First-principles data

We ran r²SCAN on HSE06 geometries on sulfur substituting for oxygen adjacent to titanium substituting for hafnium in monoclinic hafnium oxide (space group P2_1/c) (charge +1, spin 1/2, on the O site with 3 Hf at a mean 2.08 Å, about C1 symmetry, nucleus: O with 3 Hf at 2.07 to 2.13 Å, 3.05 Å from the atom with the most spin) (remark: this charge is never the stable one; in a test radical the isotropic part was over 25% off the all-electron value) and found that its ¹⁷O isotropic hyperfine coupling constant is -7.74 MHz and its anisotropic ¹⁷O hyperfine coupling constant b (A∥ = a + 2b) is -4.17 MHz.

When inward diffusion of O at the Ru(0001) surface (the most weakly bound atom of an adsorbed layer of 10.5 O atoms/nm² (6 per cell), with the others left on the surface, from its most stable site on the surface to that up to 2.15 Å deep) is calculated with rev-vdW-DF2 + harmonic transition-state theory (remark: not checked against measurements), the decadic logarithm of the 200 °C rate coefficient in s⁻¹ is -28.4, the decadic logarithm of the 300 °C rate coefficient in s⁻¹ is -21.2 and the decadic logarithm of the 400 °C rate coefficient in s⁻¹ is -16.1.

We ran r²SCAN on a Zn atom (bonded to 4 O; 2.49 Å from the defect) at interstitial H (charge +1; as a hydroxyl; nearest metals Zn at 2.2 Å, Zn at 2.4 Å, Zn at 2.4 Å, Zn at 2.5 Å and Zn at 3.2 Å) in amorphous multicomponent oxide with In, Ga and Zn cations in a mole ratio of 2:1:3 (remark: such values missed their lab check; a learned potential made the glass; includes a lasting rearrangement of the glass) and found that its ⁶⁷Zn quadrupole coupling C_Q (eQV_zz/h) is -18.1 MHz and its EFG tensor asymmetry is 0.44.

We ran rev-vdW-DF2//r²SCAN+rVV10 on the etch step (*Ge)(*GeF)GeF2 + H(g) → (*Ge)GeHF2 + *GeF• (H• breaking the Ge-Ge chain bond; once the site has reacted with 1 F2) on Ge(110):F with one F per top Ge (1.36 nm² cell) (remark: not checked against measurements) and found that its product energy with respect to the separated reactants is -1.60 eV and its energy change of reaction from isolated reactants to product, best site found is -1.76 eV.

When Ta single atom on free-standing 1L 1H-MoS2 with an opposite-face S divacancy at minimum separation, at 4% biaxial tensile strain is calculated with rev-vdW-DF2 on r²SCAN+rVV10 geometries (remark: not checked against measurements; leaving the opening costs more), the permeation barrier across the sheet, referenced to the landing site is 1.82 eV.

When wurtzite AlN with Sr on 25% of the cation sites and Sn on 25% of the cation sites (stress-free, one quasi-random Al24Sr12Sn12N48 cell, uniform polarization reversal through the layered hexagonal structure) is calculated with HSE06 on r²SCAN+rVV10 geometries (remark: not checked against measurements), the barrier height for polarization switching is 284.4 meV per formula unit.

When vanadium substituting for silicon adjacent to a carbon-site vacancy in 4H-silicon carbide (4H polytype, charge +2, spin 1/2, on the hexagonal site of C and the quasi-cubic site of Si, about Cs symmetry) is calculated with PBEsol on HSE06 geometries, the spin population summed over all C atoms is 0.04 electrons, the spin population summed over all Si atoms is 0.12 electrons and the spin population summed over all V atoms is 0.84 electrons.

We ran HSE06 on an added O atom (bonded to 2 Si at 1.61 to 1.62 Å with an angle of 121°; 2.9 Å into the amorphous Si3N4 from the interface) at interstitial O (charge 0; 2.9 Å into the amorphous Si3N4 from the interface) in a stack of Si3N4 capped with SiO2 (remark: one small model of the interface; atoms move off their sites) and found that its ground-state intrinsic atomic orbital (IAO) charge on the oxygen atom is -0.90 e.

We ran HSE06 on r²SCAN geometries on a Ga atom (bonded to 4 O at 1.82 to 1.87 Å) in amorphous In-Ga-Zn oxide (In:Ga:Zn = 1:3:6) (defect-free, quenched sample 6) (remark: such values missed their lab check; a learned potential made the glass) and found that its ⁷¹Ga C_Q is 10.5 MHz.

We ran HSE06 on r²SCAN geometries on oxygen-doped c-BN (F-43m) (O on 6.25% of N sites, 5.3×10²¹ O atoms per cm³) (periodic array of neutral dopants, at the undoped r2SCAN lattice, no spin-orbit coupling) (remark: not checked against measurements) and found that its dopant-induced VB edge shift (host-core reference) is -0.238 eV, its unfolded spectral weight of the valence band maximum is 98 %, its proportion of the VBM wavefunction residing on O is 3.7 %, its host-core-aligned shift of the conduction band minimum (CBM) with doping is -0.320 eV, its fraction of spectral weight preserved at the conduction band edge is 98 % and its atom-projected weight of O at the conduction band edge EC is 3.3 %.

We ran r²SCAN+rVV10 on the etch step Cl2(g) → Cl (on a further Ge) + Cl (on a further Si), with the surface's Ge-Si parted (the first reaction of Cl2 near the Si-Ge dimer bond of (*GeH)(*Si)2SiH) on Si0.5Ge0.5(100)-(2×1), with one H on each dimer atom (at a site with one Si that starts bonded to H at 1.49, Si at 2.35, Si at 2.36 and Ge at 2.46 Å, 1.22 nm² cell) (remark: one random arrangement of the alloy) and found that its ZPE correction to the activation energy from the adsorbed state is 0.00 eV, its ZPE(TS) − ZPE(separated reactants) is 0.01 eV, its ZPE correction to the reactant adsorption energy is 0.02 eV and its ZPE correction to the reaction energy (separated reactants → product) is 0.03 eV.

When BAs (space group F-43m) (in uniaxial strain normal to (110), lateral lattice held) is calculated with r²SCAN, the Cauchy stress at 1.2% tensile strain is 3.85 GPa, the Cauchy stress at 3% tensile strain is 9.03 GPa, the Cauchy stress at 6% tensile strain is 16.4 GPa, the Cauchy stress at 9% tensile strain is 22.1 GPa, the Cauchy stress at 12% tensile strain is 26.5 GPa and the Cauchy stress at 15% tensile strain is 29.7 GPa.